Simulation summary

## BaMgPd2Zn2 in P-3m1, +1% biaxial strain in the (11-20) plane
PBEsol results
remark: without LO-TO splitting
top optical phonon: 245 cm⁻¹